DFT results

Within DFT-HSE06, a calcium substitutional on lanthanum (Ca_La) in orthorhombic Pt3RhLa2Si4 (#21) (substituted fraction x = 1/6) is found to have a substitution energy of 1.10 eV.
Within DFT-PBEsol, orthorhombic VLiF4 (#65) is found to have a lattice constant a of 6.384 Å, a lattice constant b of 6.621 Å, a lattice constant c of 3.062 Å, a density of 3.435 g/cm³, a mean distance to the nearest neighbour of 1.934 Å and a shortest distance between two atoms of 1.881 Å.
Within HISS, a phosphorus substitutional on germanium (P_Ge) (site 7 of 7) in rhombohedral Ge7Si5C2 (#160) (14.3% P doping) is found to have a density of states within about 0.4 eV of the Fermi level of 0.088 states/eV per atom.
The (11-20) surface of SrRuOsO6 (P312) (10.5 Å film) was studied in DFT-PBEsol, where its surface energy equals 0.99 J/m².
A (100)-oriented surface of monoclinic GaInTe3 (#5) (film thickness 6.4 Å) was studied in DFT-HSE06, where its electron affinity equals 4.61 eV.
Within DFT-PBEsol, a cadmium substitutional on indium (Cd_In) in monoclinic Au5InSb2 (#11) (substituted fraction x = 1/4) is found to have a substitution energy of 0.22 eV.
Within DFT-r2SCAN, a sulfur substitutional on oxygen (S_O) in anti-CdI2-type dititanium monoxide (substituted fraction x = 1/9) is found to have a density of states within about 0.4 eV of the Fermi level of 0.396 states/eV per atom.
Within DFT-HSE06, orthorhombic dicobalt silicide is found to have a density of states within about 0.4 eV of the Fermi level of 0.190 states/eV per atom, a spin polarisation near the Fermi level of 15.00 % and a largest spin moment on one atom of 1.633 μB.
Within DFT-PBEsol, Zr2AuAg (P4mm) is found to have an elastic Debye temperature of 294.4 K.
Within DFT-PBEsol, a (001)-oriented surface of orthorhombic CuZrLa (#63) (film thickness 7.4 Å) is found to have a surface energy of 1.31 J/m².
A neutral germanium-site vacancy (V_Ge) (site 1 of 3) in monoclinic scandium digermanide (ScGe2) (#15) (48-site supercell) was studied in DFT-r2SCAN, where its mean outward shift of the defect site's first shell of neighbours equals 0.010 Å and its largest shift of a host atom equals 0.069 Å.
Within r2SCAN+D3(BJ), a neutral molybdenum-site vacancy (V_Mo) (next to 6 S) in orthorhombic Mo3TiS6Se2 (#25) (24-site supercell) (remark: doubtful: the cell, or its vacuum, may be too small for this result) is found to have a density of states within about 0.4 eV of the Fermi level of 0.193 states/eV per atom.
A (001)-oriented surface of monoclinic Pt2Rh2Ti3 (#12) (film thickness 18.8 Å) was studied in DFT-PBEsol, where its density of states within about 0.2 eV of the Fermi level equals 0.828 states/eV per atom.
Within r2SCAN+D3(BJ)+SOC, hexagonal Nb3S4 (#176) is found to have a density of states within about 0.4 eV of the Fermi level of 0.401 states/eV per atom.
Within DFT-r2SCAN, a (010)-oriented surface of monoclinic WZnCd2O6 (#14) (film thickness 11.0 Å) is found to have an ionization energy of 6.91 eV.
A vanadium substitutional on magnesium in calcium titanate-type magnesium aluminium oxide (substituted fraction x = 1/10) was studied in DFT-PBEsol, where its net spin moment of the cell equals 3 μB and its largest spin moment on one atom equals 2.254 μB.